We ran PBEsol on HgZnSSe (R3m) and found that its cell parameter a is 4.069 Å and its c is 19.96 Å.
We ran rev-vdW-DF2 on a Mo dopant on a Hf site in HfZrSe4 (P-3m1) (under +1.5% of biaxial strain in the (0001) plane, 1 in 4) and found that its cell parameter a is 3.784 Å, its average distance from the dopant site to its 6 nearest neighbors is 2.618 Å and its atomic volume change ΔΩ/Ω0 is -0.868 %.
We ran PBE on an Al dopant on a Si site in TiRuSi (Pnma) (12.5% Al) and found that its cell parameter a is 6.111 Å, its unit-cell edge length b is 4.037 Å, its c is 7.163 Å, its average distance from the dopant site to its 9 nearest neighbors is 2.659 Å and its atomic volume change ΔΩ/Ω0 is 1.056 %.
We ran PBEsol on Mg5S4Se (R3m) and found that its cell parameter a is 4.033 Å, its c is 49.46 Å, its density is 2.350 g/cc, its average distance from each atom to its closest neighbor is 2.455 Å and its shortest interatomic distance is 2.446 Å.